DFT results

Task: estimate the DFT (PBE) result for a (11-20)-oriented surface of Al1 Ga1 In2 N4 [R3m, rhombohedral] (8.3-Å-thick slab).
Answer: electron affinity 4.49 eV

Q: What does PBE0@PBE give for a (010)-oriented surface of As2 Ga5 P2 Sb1 [Cm, monoclinic] (4.0-Å-thick slab)?
A: The electron affinity is 3.06 eV.

Q: What does DFT (PBEsol) give for a (110)-oriented surface of Ba3 P2 S1 Zn1 [P4/mmm, tetragonal] (16.5-Å-thick slab)?
A: The electron affinity is 2.27 eV.

In the lab, Bi2Te3 (R-3m) shows an electron affinity of 5.2 eV.
Task: estimate the HSE06@PBE result for a nanosheet of bismuth(III) telluride [R-3m, rhombohedral] (1 monolayer).
Answer: electron affinity 4.12 eV

Task: estimate the HSE06@PBE result for a nanosheet of Mo1 Te4 W1 [C2/m, monoclinic] (1 monolayer).
Answer: electron affinity 3.26 eV

Q: What does DFT (PBEsol) give for a (11-20)-oriented surface of zinc tin nitride [P3m1, trigonal] (5.1-Å-thick slab)?
A: The electron affinity is 5.13 eV.

Experiment gives SnS (Pnma) an electron affinity of 3.65 eV (single crystal, 300 K, XPS and IPES).
Q: What does WC give for the (110) surface of SnS [Pnma] (3.8 Å film)?
A: The electron affinity is 4.19 eV.

In experiments on GaN (P63mc), the electron affinity is 4.11 eV (n-type).
Q: What does DFT (LDA) give for the (110) surface of zinc-blende GaN [F-43m] (9.7 Å film)?
A: The electron affinity is 4.67 eV.

Q: What does DFT (PBEsol) give for a nanosheet of Bi3 S6 Sb1 (remark: doubtful)?
A: The electron affinity is 5.34 eV.

Task: estimate the PBE+D3(BJ) result for a (100)-oriented surface of Al1 In1 O3 [C2/m, monoclinic] (18.9-Å-thick slab).
Answer: electron affinity 3.99 eV

Q: What does HSE06@PBE give for a (100)-oriented surface of magnesium metasilicate [C2/m, monoclinic] (6.2-Å-thick slab)?
A: The electron affinity is 2.40 eV.

Experimentally, SiO2 (amorphous) has an electron affinity of 0.9 eV (300 K, approximate).
Q: What does r2SCAN+rVV10 give for the (0001) surface of alpha-quartz SiO2 [P3121] (10.9 Å film)?
A: The electron affinity is 4.40 eV.

Task: estimate the r2SCAN+rVV10 result for a nanosheet of In2 S1 Se1 [R3m, rhombohedral] (number of layers: 4) (remark: doubtful).
Answer: electron affinity 5.01 eV

Q: What does DFT (r2SCAN) give for a (11-20)-oriented surface of Al1 In2 P2 Sb1 [P-3m1, trigonal] (3.8-Å-thick slab)?
A: The electron affinity is 4.72 eV.

Q: What does r2SCAN+D3(BJ) give for a nanosheet of Hf4 S5 Se3 [Cm, monoclinic] (1 monolayer)?
A: The electron affinity is 5.02 eV.

Q: What does r2SCAN+D3(BJ)-ATM give for Si substituting for Sb (site 3 of 4) in a sheet of Sb6SSe4Te4 (16.7% Si) (remark: doubtful)?
A: The electron affinity is 4.79 eV.

Q: What does DFT (PBE) give for the (001) surface of TaNO [C2/m] (12.8 Å film)?
A: The electron affinity is 4.37 eV.

Task: estimate the rVV10 result for a nanosheet of Ge1 Se2 Sn1 [Pmc2_1, orthorhombic] (number of layers: 3) (remark: doubtful).
Answer: electron affinity 4.47 eV

Task: estimate the PBE+D3(BJ) result for a nanosheet of S1 Se1 Zr1 [C2/m, monoclinic] (1 monolayer).
Answer: electron affinity 5.31 eV

Task: estimate the DFT (LDA) result for a nanosheet of GST-124 [R3m, rhombohedral] (1 monolayer) (remark: doubtful).
Answer: electron affinity 4.91 eV

Q: What does DFT (PBE) give for the (100) surface of Mg5S3Te2 [I-4m2] (8.6 Å film)?
A: The electron affinity is 3.29 eV.

Task: estimate the WC result for the (010) surface of Ge2BiSbTe5 [Cm] (6.1 Å film).
Answer: electron affinity 3.63 eV

Q: What does DFT (LDA) give for a nanosheet of zinc dichloride [R-3m, rhombohedral] (1 monolayer)?
A: The electron affinity is 3.68 eV.

When SnSe2 (P-3m1) is measured, the electron affinity is 5.18 eV (n-type).
Q: What does DFT (r2SCAN) give for a (110)-oriented surface of tin(IV) selenide [I-42d, tetragonal] (13.4-Å-thick slab)?
A: The electron affinity is 4.76 eV.